Simulation summary

The reaction Ru(CO)3(dmbd·H)* + H2 → Ru(CO)2(dmbd·H)(H2)* + CO on TiN(111), with a full layer of O in the places of the next N, and H on one O in three, carrying the product of O-H* + Ru(dmbd)(CO)3 → O-Ru(CO)3(dmbd·H)* (cell footprint 0.93 nm², gas pressure set to 10 Pa) was studied in transition-state theory on optB88-vdW//r2SCAN+rVV10 (remark: not checked against measurements; a structure isn't fully relaxed; includes a rearrangement of the surface), where its log₁₀ of the net reaction rate per surface site (s⁻¹) at 150 °C, side reactions ignored equals -3.4, its log₁₀ of the net reaction rate per surface site (s⁻¹) at 250 °C, side reactions ignored equals -1.9, its log₁₀ of the net reaction rate per surface site (s⁻¹) at 350 °C, side reactions ignored equals -0.9 and its log₁₀ of the net reaction rate per surface site (s⁻¹) at 450 °C, side reactions ignored equals -0.3.
(diisopropylamino)silane adsorbed on a full inhibitor layer of aniline (bound by aniline → C6H6N* + ½ H2; 2.7 per nm²), less one molecule per cell, on W (110), bare (1.48 nm² supercell) was studied in transition-state theory on optB88-vdW//r2SCAN+rVV10 (remark: not checked against measurements; with estimated vibrations), where its molecular desorption activation energy from the local Arrhenius slope at 250 °C equals 3.24 eV, its lg(k_des/s⁻¹), molecular desorption, T = 150 °C equals -19.9, its lg(k_des/s⁻¹), molecular desorption, T = 250 °C equals -12.5 and its lg(k_des/s⁻¹), molecular desorption, T = 350 °C equals -7.5.
Within ωB97M-V//r2SCAN+rVV10, the reaction imidazole* → imidazole at a full inhibitor layer of imidazole (bound by imidazole + OH* → C3H3N2* + H2O; 3.3 per nm²) on amorphous HfO2 with 6.7 OH per nm² (1.19 nm² cell) (remark: r2SCAN+rVV10 missed its lab check on layers' densities and losses; one patch of a glass that a learned potential made) is found to have a reaction energy after desorption of the gaseous product of 1.97 eV.
Within HSE06-D3(BJ)//r2SCAN+rVV10, the reaction [C4H12NSi]* + Mo(MeCp)(CO)2(NO) → [C4H12NSi]Mo(MeCp)(CO)(NO)* + CO (Mo(MeCp)(CO)2(NO) = dicarbonyl(methylcyclopentadienyl)(nitrosyl)molybdenum) at a full inhibitor layer of bis(dimethylamino)dimethylsilane (bound by SiMe2(NMe2)2 + H* → SiC4H12N* + C2H7N; 2.1 per nm²), less one molecule per cell, on amorphous SiO2 film surface with an areal OH density of 4.1/nm² (1.45 nm² supercell) (remark: not checked against measurements; an unconfirmed saddle; one patch of a glass that a learned potential made; the reference layer relaxed to a lower form; the slab has a lower form) is found to have a transition-state energy relative to the separated reactants of 1.55 eV and an E_a from the adsorbed state of 2.40 eV.